1. perovskite GaYO3 [No. 62]: r2SCAN thermal pressure at 300 K (a) 4.4 MPa/K, thermal pressure at 300 K (b) 4.9 MPa/K, thermal pressure at 300 K (c) 5.1 MPa/K
2. pilsenite (Bi4Te3) [No. 166], conduction-band electrons: r2SCAN + SOC (remark: The undoped crystal's own electrons and holes change the coefficient by 10 μV/K or more up to 10¹⁹ per cm³ at 300 K, up to 10²⁰ at 600 K and up to 10²⁰ at 900 K, and the second set's often at heavier doping and lower temperature too. Those values hang on the overlap, and on giving electrons and holes the same relaxation time. r2SCAN can close a real gap) Seebeck coefficient at 900 K (doping 1e+18 per cm³) -55 μV/K, Seebeck coefficient at 900 K (doping 1e+19 per cm³) -60 μV/K, Seebeck coefficient at 900 K (doping 1e+20 per cm³) -101 μV/K, Seebeck coefficient at 900 K (doping 1e+21 per cm³) -94 μV/K
3. monoclinic AlAgGe2O6 [No. 15], at T = 300 K: r2SCAN frequency below which heat is carried (50%) 85 cm-1, frequency below which heat is carried (90%) 297 cm-1
4. orthorhombic GaBiCaB2O7 [No. 35]: r2SCAN strongest Raman line 452 cm-1, strongest Raman line percent of area 22, strongest Raman line efficiency 84 ×10⁻⁹ per cm per sr, total Raman efficiency 380 ×10⁻⁹ per cm per sr, mean electronic permittivity 3.91
5. Li7Ge2 [Cmmm]: HSE06 + SOC undoped Seebeck coefficient (300 K) -3 μV/K, undoped Seebeck coefficient (600 K) -6 μV/K, undoped Seebeck coefficient (900 K) -8 μV/K
6. hexagonal WNa6P4 [No. 186], at T = 300 K: r2SCAN lattice thermal conductivity 1.9 W/(m K), isotopically pure lattice thermal conductivity 1.9 W/(m K), lattice thermal conductivity in 100 nm grains 1.4 W/(m K), lattice thermal diffusivity 1.2 mm²/s, isochoric heat capacity 1.64 MJ/(m³ K), heat capacity weighted anharmonic linewidth percent of frequency 2.2
7. LaBiO3 [R-3]: r2SCAN volume 17 Å³/atom
8. rhombohedral Ba2SeS [No. 166], holes: HSE06 + SOC highest power factor over relaxation time (with a coefficient of at least 100 microvolt per K, 300 K) 15 ×10¹⁰ W/(m K² s)